| compound | symmetry | case | theory | phonon frequency below which 50% of the heat is carried [1/cm] | phonon frequency below which 90% of the heat is carried [1/cm] |
|---|---|---|---|---|---|
| CoGeTeO6 | P-31c | calculated at 300 K | r2SCAN+U | 79 | 213 |
| MgMnVF6 | P42nm | calculated at 300 K | r2SCAN+U | 81 | 191 |
| AlSiTe | R-3m | calculated at 300 K | r2SCAN+rVV10 | 59 | 168 |
| CrAsO4 | Pnma | at 300 K | r2SCAN+U | 77 | 182 |